{"compound": "Si₅₂N₅₆H₁₆ model of Si-rich a-SiN:H with 13% hydrogen content", "system": "reaction Si-H + NH3 → Si-NH2 + H2 of one molecule with one Si-H bond, at one 1.48 Å bond picked as typical, with the attacked Si bonded to H at 1.48, N at 1.75, N at 1.77 and Si at 2.41 Å, and the leaving H to 1 Si, in the product", "method": "r2SCAN+rVV10", "remark": "the glass is a bond-switching model; other bonds change too", "distance of the molecule's nitrogen atom from the attacked silicon atom [Å]": 1.77}